Br6CuHgRb2 [P1, No. 1] by r2SCAN+rVV10 -> crystal density 4.75 g/cm^3, formation energy ΔEcp relative to the most competing phases 39 meV atom⁻¹, cohesive energy Ec 2.62 eV per atom
H2K4Mn3O6 [C2, No. 5] by r²SCAN -> crystal density 2.98 g/cm^3, formation energy ΔEcp relative to the most competing phases 91 meV atom⁻¹, cohesive energy Ec 3.88 eV per atom